| Formula | System | Functional | Remark | Result |
|---|---|---|---|---|
| non-crystalline Si<sub>3</sub>N<sub>4</sub> with 4.3 surface NH<sub>2</sub> and 4.3 surface NH per square nanometer | reaction N-H* + HfCp2Me2 → N-Hf(C5H5)2Me* + CH4 (HfCp2Me2 = bis(cyclopentadienyl)dimethylhafnium) at a full inhibitor layer of acetylacetone (enol) (bound by Hacac + NH2* → C5H7O2* + NH3; 3.4 per nm²), supercell area 1.16 nm², p<sub>gas</sub> = 10 Pa | transition-state theory on r2SCAN+rVV10 | not checked against measurements; from a constrained structure, not a true saddle; its edge-sharing tetrahedra may be unusually reactive; one patch of a glass that a learned potential made; the final products' energy is unknown; the slab has a lower form; with estimated vibrations | log10 of the net rate per site in s⁻¹, ignoring competing reactions (150 °C) -90.8; log10 of the net rate per site in s⁻¹, ignoring competing reactions (250 °C) -74.0; log10 of the net rate per site in s⁻¹, ignoring competing reactions (350 °C) -62.6 |
| a-Al<sub>2</sub>O<sub>3</sub> with a surface OH coverage of 7.2 per nm² | reaction C4H12NOSi* + H* → C4H13NOSi at a full inhibitor layer of bis(dimethylamino)dimethylsilane (bound by SiMe2(NMe2)2 + H* → SiC4H12N* + C2H7N; 1.8 per nm²), in-plane cell area 1.11 nm² | transition-state theory on rev-vdW-DF2//r2SCAN+rVV10 | r2SCAN+rVV10 missed its lab check on layers' densities and losses; one patch of a glass that a learned potential made; the slab has a lower form | log10 of the net rate per site in s⁻¹, ignoring competing reactions (150 °C) 2.1; log10 of the net rate per site in s⁻¹, ignoring competing reactions (250 °C) 5.4; log10 of the net rate per site in s⁻¹, ignoring competing reactions (350 °C) 7.7; log10 of the net rate per site in s⁻¹, ignoring competing reactions (450 °C) 9.2 |
| a-SiO<sub>2</sub> with a surface OH coverage of 4.1 per nm² | reaction Mo(CO)6 → Mo(CO)5* + CO at a full inhibitor layer of trimethoxy(propyl)silane (bound by Si(nPr)(OMe)3 + H* → SiC5H13O2* + CH4O; 2.8 per nm²), less one molecule per cell,, supercell area 1.45 nm², p<sub>gas</sub> = 10 Pa | transition-state theory on r2SCAN+rVV10 | not checked against measurements; one patch of a glass that a learned potential made; the slab has a lower form; with estimated vibrations | log10 of the net rate per site in s⁻¹, ignoring competing reactions (150 °C) -6.9; log10 of the net rate per site in s⁻¹, ignoring competing reactions (250 °C) -5.7; log10 of the net rate per site in s⁻¹, ignoring competing reactions (350 °C) -4.9 |
| bare TiN(100) | reaction [C4H9S]* + MoCl5 → Cl* + [C4H9S]MoCl4 at a full inhibitor layer of butanethiol (bound by BuSH → C4H9S* + ½ H2; 5.6 per nm²), less one molecule per cell,, 1.78 nm² cell, gas at 10 Pa | transition-state theory on optB88-vdW//r2SCAN+rVV10 | not checked against measurements; from a constrained structure, not a true saddle; other bonds change too; the adsorbed precursor is ionized, so this holds only at about one per cell; the reference layer relaxed to a lower form; the top may be a constrained point on the way into the layer; with estimated vibrations | log10 of the net rate per site in s⁻¹, ignoring competing reactions (250 °C) 1.3; log10 of the net rate per site in s⁻¹, ignoring competing reactions (400 °C) 0.8; log10 of the net rate per site in s⁻¹, ignoring competing reactions (550 °C) 0.5 |
| bare W(110) | reaction [C4H10O3P]H* + HfI4 → [C4H10O3P]HfI3* + HI at a full inhibitor layer of butylphosphonic acid (bound by BuPO3H2 → PC4H10O3* + ½ H2; 5.4 per nm²), 1.48 nm² cell, gas at 10 Pa | transition-state theory on rev-vdW-DF2//r2SCAN+rVV10 | not checked against measurements; from a constrained structure, not a true saddle; the final products' energy is unknown; with estimated vibrations | log10 of the net rate per site in s⁻¹, ignoring competing reactions (150 °C) -49.1; log10 of the net rate per site in s⁻¹, ignoring competing reactions (250 °C) -40.1; log10 of the net rate per site in s⁻¹, ignoring competing reactions (350 °C) -34.0 |
| bare ruthenium(0001) | reaction Hf(OtBu)4 → Hf(OtBu)3* + OtBu* (Hf(OtBu)4 = tetrakis(tert-butoxo)hafnium) at a full inhibitor layer of butanal (bound by butanal → C4H7O* + ½ H2; 3.8 per nm²), supercell area 1.57 nm², p<sub>gas</sub> = 10 Pa | transition-state theory on optB88-vdW//r2SCAN+rVV10 | not checked against measurements; the inhibitors move aside, over an unknown barrier; the product can fall back, so it assumes a further step that takes 1 s; with estimated vibrations | log10 of the net rate per site in s⁻¹, ignoring competing reactions (150 °C) -27.6; log10 of the net rate per site in s⁻¹, ignoring competing reactions (250 °C) -23.3; log10 of the net rate per site in s⁻¹, ignoring competing reactions (350 °C) -21.0 |
| a-HfO<sub>2</sub> with a surface OH coverage of 6.7 per nm² | reaction O-H* + Hf(NMe2)4 → O-Hf(NMe2)3* + HNMe2 (Hf(NMe2)4 = tetrakis(dimethylamido)hafnium) at a full inhibitor layer of trimethoxy(phenyl)silane (bound by SiPh(OMe)3 + H* → SiC8H11O2* + CH4O; 2.5 per nm²), supercell area 1.19 nm², p<sub>gas</sub> = 10 Pa | transition-state theory on HSE06-D3(BJ)//r2SCAN+rVV10 | not checked against measurements; from a constrained structure, not a true saddle; one patch of a glass that a learned potential made; the final products' energy is unknown; with estimated vibrations | log10 of the net rate per site in s⁻¹, ignoring competing reactions (150 °C) -52.4; log10 of the net rate per site in s⁻¹, ignoring competing reactions (250 °C) -43.4; log10 of the net rate per site in s⁻¹, ignoring competing reactions (350 °C) -37.3 |
| bare copper(111) | reaction TiBr4 → TiBr3* + Br*, supercell area 0.88 nm², p<sub>gas</sub> = 10 Pa | transition-state theory on rev-vdW-DF2//r2SCAN+rVV10 | this method missed its lab check on sticking probabilities; a lower path may exist; a structure isn't fully relaxed; the product can fall back, so it assumes a further step that takes 1 s | log10 of the net rate per site in s⁻¹, ignoring competing reactions (150 °C) 0.9; log10 of the net rate per site in s⁻¹, ignoring competing reactions (250 °C) -0.4; log10 of the net rate per site in s⁻¹, ignoring competing reactions (350 °C) -2.3; log10 of the net rate per site in s⁻¹, ignoring competing reactions (450 °C) -3.7 |